Simulation summary

WVO$_5$ in Amm2, no. 38 by GGA-PBEsol → density of states within about 0.2 eV of the Fermi level 0.386 states/eV per atom, spin polarisation near the Fermi level 69.35 %, largest spin moment on one atom 0.696 μB
ScSbSe$_3$ in R3m, no. 160 by GGA-PBEsol → formation energy -0.5 eV per atom